According to r2SCAN, Cs₂ZnSiO₄ (Cmc2₁) has an E_f of -2.30 eV per atom.
According to r2SCAN, Ra₂ZnF₆ (I4/mmm) has an E_f of -3.61 eV per atom.